Li₄Mn₃O₈ (R-3m, No. 166) by r²SCAN+U => ρ_calc 3.85 g/cc, energy above the convex hull of competing phases 45 meV atom⁻¹